Hf(CN2)2 (Pbcn) by DFT (r2SCAN) => E_form -0.63 eV/atom
Li2BaSrGa2N4 (P2_1/c) by r2SCAN+rVV10 => bulk modulus B 93 GPa